Crystal; Symmetry; Functional; RPA underbinding in the cohesive energy [eV/atom]
Si₃B₂₂C₄; Cm, no. 8; derived from diffusion Monte Carlo on cohesion (with LDA's fixed nodes) and from the RPA on formation and cohesion (on r2SCAN's orbitals); 0.39
BeSO4; I-4; derived from diffusion Monte Carlo on cohesion (with LDA's fixed nodes) and from the RPA on formation and cohesion (on r2SCAN's orbitals); 0.28
chalcopyrite BeCN2; I-42d; derived from diffusion Monte Carlo on cohesion (with LDA's fixed nodes) and from the RPA on formation and cohesion (on r2SCAN's orbitals); 0.23
strontium disilicide (SrSi₂); P6₃mc, no. 186; derived from diffusion Monte Carlo on cohesion (with LDA's fixed nodes) and from the RPA on formation and cohesion (on r2SCAN's orbitals); 0.15